Calculated properties

We ran rev-vdW-DF2 on adsorbed Al(C₂H₅)₃ on a NiAl(110) surface terminated by aluminum and nickel and already carrying 2.4 acetylacetonate ligands per square nanometer (1.64 nm² cell, acac: acetylacetonate) (remark: a rough estimate, and no saddle; the path's top lies elsewhere) and found that its energy barrier for the molecule to penetrate the adlayer, relative to the gas phase is 0.51 eV.
We ran rev-vdW-DF2 on adsorbed SiH₃CH₃ on a NiSi(111) surface terminated by nickel and silicon and already carrying 1.9 acetylacetonate ligands per square nanometer (1.54 nm² cell, acac: acetylacetonate) (remark: a rough estimate, and no saddle; the path's top lies elsewhere) and found that its energy barrier for the molecule to penetrate the adlayer, relative to the gas phase is 0.41 eV.